Simulation summary

Calculations on B2SeS (No. 10) with r2SCAN+D4 yield a mass density of 3.66 g/cm³ and an energy above the convex hull of competing phases of 13 meV/atom.
Calculations on KPt2 (P6/mmm) with PBE yield a mass density of 8.62 g/cm³, an energy above the convex hull of competing phases of 286 meV/atom, a cohesive energy of 3.88 eV per atom and a density of states at the Fermi level of 1.35 per eV per atom.
Calculations on CuSe (No. 129) with r2SCAN yield a mass density of 6.04 g/cm³, a cohesive energy of 3.34 eV per atom and a density of states at the Fermi level of 0.712 per eV per atom. As measured, CuSe (P63/mmc) has a density of 5.99 g/cm³ (298 K) and a cohesive energy of 603 kJ/mol (heats of formation).
With r2SCAN+rVV10, we obtain for CsICl2 (No. 166) a mass density of 4.00 g/cm³, an energy above the convex hull of competing phases of -52 meV/atom and a cohesive energy of 2.60 eV per atom. In experiments on CsICl2 (R-3m), the density is 3.86 g/cm³.